Crystal & Symmetry & System & Functional & Remark & Result \\
\hline
GaFe$_{2}$AgTe$_{4}$ & Aem2 & - & PET-OMat-S (machine-learned potential) & not the ground state & bulk modulus B 38 GPa \\
TiCd$_{6}$O$_{8}$ & Fm$\bar{3}$m & at 2 GPa & DFT (r2SCAN) & - & volume per atom 13 Å3/atom \\
Tl$_{4}$Sb$_{3}$PS$_{4}$ & Cm & - & DFT (r2SCAN) & doubtful: it includes the strain energy of another functional's geometry & formation energy -0.2 eV/atom \\
AgPd2Zn & P4/mmm & started as Cmmm & PET-MAD-S 1.6 (machine-learned potential) & - & volume per atom 15 Å3/atom \\